Simulation summary

Crystal, Space group, Case, Functional, Result
L12 PtNi₃, -, nonmagnetic calculation, vdW-DF-cx, DOS within ~0.4 eV of EF 2.042 states/eV per atom
ScBr₂I, No. 12, "+2.4% (001) biaxial strain, out-of-plane dimension fixed", r2SCAN, theoretical energy band gap 2.94 eV